amorphous HfO$_{2}$ with 6.7×10¹⁴ OH/cm², reaction O-H* + CoCp(CO)2 → O-Co(CO)2* + CpH (CoCp(CO)2 = dicarbonyl(cyclopentadienyl)cobalt), 1.19 nm² surface unit cell by optB88-vdW//r2SCAN+rVV10 (remark: not checked against measurements; one patch of a glass that a learned potential made; other bonds change too) → ΔE$_{rxn}$ (separated reactants → adsorbed products) 0.19 eV, reaction energy between isolated reactants and isolated products 0.51 eV, gaseous product desorption energy 0.32 eV
clean TiN(100), reaction TiBr4 → TiBr3* + Br*, 1.16 nm² surface unit cell by RPBE//r2SCAN+rVV10 (remark: not checked against measurements) → ΔE$_{rxn}$ (separated reactants → adsorbed products) -1.20 eV